Simulation summary

We ran DFT (PBEsol) on grain boundary diffusion of As along the Σ5 (210)[001] symmetric tilt grain boundary in fcc Cu (remark: the same calculation in r2SCAN missed its lab check; may depend on the cell's width) and found that its migration energy of the As–vacancy pair on Cu sites along [1-20] is 0.67 eV.